DFT results

wurtzite AlN with Mg on 16.7% of the cation sites and Hf on 16.7% of the cation sites, (0001) film at -2% biaxial strain, one quasi-random Al32Mg8Hf8N48 cell by r²SCAN (remark: the same calculation in r2SCAN+rVV10 missed its lab check) -> ε_xx^∞ (x ⊥ c) 4.73, high-frequency relative permittivity ε_∞ along c 4.97
Al0.67Sc0.33N (wurtzite, compensated vacancies, cation sites 2.08% vacant, N sites 2.08% vacant), stress-free, Al31Sc16N47 SQS supercell, one configuration by PBEsol (remark: the same calculation in r2SCAN+rVV10 missed its lab check) -> ε_xx^∞ (x ⊥ c) 5.48, high-frequency relative permittivity ε_∞ along c 5.86
Mg-doped wurtzite Al0.67Sc0.33N with 6.25% cation substitution and compensating N vacancies on 2.08% of N sites, stress-free, Al29Sc16Mg3N47 SQS supercell, one configuration by r²SCAN (remark: the same calculation in r2SCAN+rVV10 missed its lab check) -> ε_xx^∞ (x ⊥ c) 5.03, high-frequency relative permittivity ε_∞ along c 5.31
Si-substituted wurtzite ZnO (cation-site fraction 2.08%) with compensating cation vacancies (cation-site fraction 2.08%), stress-free, Zn46SiO48 SQS supercell, one configuration by r²SCAN (remark: the same calculation in r2SCAN+rVV10 missed its lab check) -> ε_xx^∞ (x ⊥ c) 4.23, high-frequency relative permittivity ε_∞ along c 4.30
ZnO (wurtzite), Mg content 33.3% of cation sites, (0001) growth plane, +1% biaxial strain, disorder represented by a single quasi-random Zn32Mg16O48 supercell by LDA (remark: the same calculation in r2SCAN+rVV10 missed its lab check) -> ε_xx^∞ (x ⊥ c) 4.02, high-frequency relative permittivity ε_∞ along c 4.09
GaN (wurtzite), In content 25% of cation sites, stress-free, Ga36In12N48 SQS supercell, one configuration by HSE06 (remark: the same calculation in r2SCAN+rVV10 missed its lab check) -> ε_xx^∞ (x ⊥ c) 5.46, high-frequency relative permittivity ε_∞ along c 5.61
AlN (wurtzite), Sc content 25% of cation sites, (0001) growth plane, +2% biaxial strain, disorder represented by a single quasi-random Al36Sc12N48 supercell by PBEsol (remark: the same calculation in r2SCAN+rVV10 missed its lab check) -> ε_xx^∞ (x ⊥ c) 5.25, high-frequency relative permittivity ε_∞ along c 5.57
AlN (wurtzite), B content 6.25% of cation sites, stress-free, Al45B3N48 SQS supercell, one configuration by HSE06 (remark: the same calculation in r2SCAN+rVV10 missed its lab check) -> ε_xx^∞ (x ⊥ c) 4.19, high-frequency relative permittivity ε_∞ along c 4.36
magnesium- and zirconium-codoped wurtzite GaN, with 8.33% and 8.33% of cation sites occupied, respectively, (0001) growth plane, -2% biaxial strain, disorder represented by a single quasi-random Ga40Mg4Zr4N48 supercell by r2SCAN+rVV10 (remark: this method missed its lab check) -> ε_xx^∞ (x ⊥ c) 5.50, high-frequency relative permittivity ε_∞ along c 5.79
zinc- and zirconium-codoped wurtzite AlN, with 8.33% and 8.33% of cation sites occupied, respectively, (0001) growth plane, -3% biaxial strain, disorder represented by a single quasi-random Al40Zn4Zr4N48 supercell by r²SCAN (remark: the same calculation in r2SCAN+rVV10 missed its lab check) -> ε_xx^∞ (x ⊥ c) 4.65, high-frequency relative permittivity ε_∞ along c 4.99
wurtzite AlN with Sc on 16.7% of the cation sites, stress-free, one quasi-random Al40Sc8N48 cell by HSE06 (remark: the same calculation in r2SCAN+rVV10 missed its lab check) -> ε_xx^∞ (x ⊥ c) 4.44, high-frequency relative permittivity ε_∞ along c 4.64
B4 Al0.75Sc0.25N with 2.08% P occupancy of the anion site, stress-free, Al36Sc12PN47 SQS supercell, one configuration by LDA (remark: the same calculation in r2SCAN+rVV10 missed its lab check) -> ε_xx^∞ (x ⊥ c) 5.26, high-frequency relative permittivity ε_∞ along c 5.60
GaN (wurtzite), Sc content 16.7% of cation sites, stress-free, Ga40Sc8N48 SQS supercell, one configuration by r2SCAN+rVV10 (remark: this method missed its lab check) -> ε_xx^∞ (x ⊥ c) 5.59, high-frequency relative permittivity ε_∞ along c 5.75
wurtzite Al0.75Sc0.25N with Be on 4.17% of the cation sites and O on 4.17% of the anion sites, stress-free, one quasi-random Al34Sc12Be2N46O2 cell by r2SCAN+rVV10 (remark: this method missed its lab check) -> ε_xx^∞ (x ⊥ c) 4.71, high-frequency relative permittivity ε_∞ along c 4.94
calcium- and germanium-codoped wurtzite AlN, with 25% and 25% of cation sites occupied, respectively, stress-free, Al24Ca12Ge12N48 SQS supercell, one configuration by r2SCAN+rVV10 (remark: this method missed its lab check) -> ε_xx^∞ (x ⊥ c) 4.94, high-frequency relative permittivity ε_∞ along c 5.03
GaN (wurtzite), Y content 8.33% of cation sites, (0001) growth plane, 0% biaxial strain, disorder represented by a single quasi-random Ga44Y4N48 supercell by LDA (remark: the same calculation in r2SCAN+rVV10 missed its lab check) -> ε_xx^∞ (x ⊥ c) 5.90, high-frequency relative permittivity ε_∞ along c 6.05